{"compound": "an O vacancy with added NH near the interface of orthorhombic HfO2(100) on amorphous SiO2", "system": "0.3 Å into the orthorhombic HfO2 from interface 1", "method": "HISS", "remark": "one site in one model; shallow levels aren't counted; the passivant doesn't stay bonded at the defect; includes a wider rearrangement of the stack; a more oxidized form may be more stable; its depth differs with its charge", "stable charge state (EF at VBM of orthorhombic HfO₂) [e]": 4, "stable charge state (EF at CBM of orthorhombic HfO₂) [e]": 0.00}